Calculated properties

According to PBE, Fe2GaP (P21, #4) has a net moment of 0.5 μB/atom.
According to PBE, Be6Mn2FeNi20 (Fm-3m) has a net moment of 0.5 μB/atom.
According to PBEsol, Ni3Au (Imm2, #44) has a net moment of 0.4 μB/atom. In experiments on Ni0.75Au0.25 (alloy, Fm-3m), the saturation moment per atom is 0.32 μB (quenched solid solution, from saturation magnetisation extrapolated to 0 K).
According to r2SCAN, Mn3CoNi2P3 (Amm2) has a net moment of 1.1 μB/atom.
According to PBEsol, Na2CeYSe4 (C2/m, #12) (remark: doubtful: the smearing may have much effect on the result) has a net moment of 0.1 μB/atom.
According to PBE+U, EuHfS3 (Pnma, #62) has a net moment of 1.4 μB/atom.
At the r2SCAN level, Mg3FeCoO6 (R-3c, #167) shows a net moment of 0.5 μB/atom.
At the PBE+U level, GdNi7Au2Ag2 (R-3m) shows a net moment of 0.4 μB/atom.